Calculated properties

YOBr (#129) / DFT-r2SCAN / electronic permittivity: 3.96
SnGa2SiS6 (#1) / DFT-r2SCAN / electronic permittivity: 5.82
HgNa2O2 (#139) / DFT-r2SCAN / electronic permittivity: 3.45 / lowest optical vibration: 111 cm⁻¹ / highest vibration at Γ, with the longitudinal shift: 708 cm⁻¹ / frequency of Na in step with its own copies: 199 cm⁻¹
Hg2Sb3I (#15) / DFT-r2SCAN / electronic permittivity: 14.25